In on Zn's site next to a vacancy of O in wurtzite ZnO (space group P63mc) (net spin 1 μB at charge +2 and 0 μB at charge +1) was studied in HISS (remark: one charge is never the lowest (negative U); the pair isn't bound at some charges), where its mass-weighted displacement ΔQ between the charge states (+2/+1) equals 5.04 amu^½ Å and its largest displacement of an atom between the charge states (+2/+1) equals 0.30 Å.

As on Si's site next to Zr on Si's site in alpha-quartz SiO2 (space group P3221) (net spin 1 μB at charge 0 and 0 μB at charge -1) was studied in DD-r2SCAN (remark: one charge is never the lowest (negative U)), where its mass-weighted displacement ΔQ between the charge states (0/-1) equals 6.38 amu^½ Å and its largest displacement of an atom between the charge states (0/-1) equals 0.35 Å.

Within DD-r2SCAN, the Au_Sn defect in cassiterite (SnO₂) (μ_tot(q = +1) = 0 μB, μ_tot(q = 0) = 1 μB) is found to have a mass-weighted displacement ΔQ between the charge states (+1/0) of 1.78 amu^½ Å and a largest displacement of an atom between the charge states (+1/0) of 0.20 Å.

Within DFT-HSE06, Ag on Al's site in wurtzite AlN (space group P63mc) (net spin 3 μB at charge +1 and 2 μB at charge 0) is found to have a mass-weighted displacement ΔQ between the charge states (+1/0) of 1.07 amu^½ Å and a largest displacement of an atom between the charge states (+1/0) of 0.07 Å.

The Ir_Si defect in zinc-blende SiGe (atomically ordered alloy, net magnetization 1 μB/cell (q = 0), 0 μB/cell (q = -1)) was studied in DD-r2SCAN (remark: the same atoms are lower as another defect; the spin is unsure), where its mass-weighted displacement ΔQ between the charge states (0/-1) equals 3.11 amu^½ Å and its largest displacement of an atom between the charge states (0/-1) equals 0.14 Å.

Within DFT-HSE06, the As_Al defect in alpha-Al₂O₃ (space group #167) (μ_tot(q = -2) = 0 μB, μ_tot(q = -3) = 1 μB) (remark: one charge is never the lowest (negative U)) is found to have a mass-weighted displacement ΔQ between the charge states (-2/-3) of 3.14 amu^½ Å and a largest displacement of an atom between the charge states (-2/-3) of 0.27 Å.

The Hᵢ-Oᵢ complex in bixbyite In₂O₃ (spin state with total moment 0 μB for defect charge +1 and 1 μB for defect charge 0, metastable form of the defect at charge +1) was studied in DFT-HSE06 (remark: one charge is never the lowest (negative U)), where its mass-weighted displacement ΔQ between the charge states (+1/0) equals 6.88 amu^½ Å and its largest displacement of an atom between the charge states (+1/0) equals 1.17 Å.

Within DFT-HSE06, interstitial H in the near-interface region of the Al₂O₃/As-terminated GaAs(001) system (3.5 Å into the amorphous Al2O3 from interface 2, the lower As-terminated (001) face of GaAs against Al2O3, bonded to 1 O at charge +1, bonded to 1 Al at charge -1) (remark: one site in one model; one charge is only metastable; this method missed its lab check; includes rebonding) is found to have a mass-weighted displacement ΔQ between the charge states (+1/-1) of 12.5 amu^½ Å.

Within DFT-r2SCAN, the N_O defect in rhombohedral LaAlO₃ (space group #167) (μ_tot(q = 0) = 1 μB, μ_tot(q = -1) = 0 μB) is found to have a mass-weighted displacement ΔQ between the charge states (0/-1) of 2.41 amu^½ Å and a largest displacement of an atom between the charge states (0/-1) of 0.11 Å.

Au on Si's site next to interstitial Si in diamond cubic Si (space group Fd-3m) (net spin 1 μB at charge 0 and 0 μB at charge -1, in a metastable form at charge -1) was studied in DFT-r2SCAN (remark: it has rearranged away from the named sites; one charge is never the lowest (negative U); one charge would lose its carrier to a band), where its mass-weighted displacement ΔQ between the charge states (0/-1) equals 0.23 amu^½ Å and its largest displacement of an atom between the charge states (0/-1) equals 0.01 Å.

Within DFT-HSE06, Fe on Ga's site next to interstitial F in wurtzite GaN (space group P63mc) (net spin 4 μB at charge 0 and 5 μB at charge -1) (remark: the same atoms are lower as another defect) is found to have a mass-weighted displacement ΔQ between the charge states (0/-1) of 1.25 amu^½ Å and a largest displacement of an atom between the charge states (0/-1) of 0.14 Å.

The Si_Hf defect in HfZrO₄ (space group #7) (spin state with total moment 0 μB for defect charge 0 and 1 μB for defect charge -1, metastable form of the defect at charge -1) was studied in DD-r2SCAN (remark: it has rearranged away from the named sites), where its mass-weighted displacement ΔQ between the charge states (0/-1) equals 2.13 amu^½ Å and its largest displacement of an atom between the charge states (0/-1) equals 0.20 Å.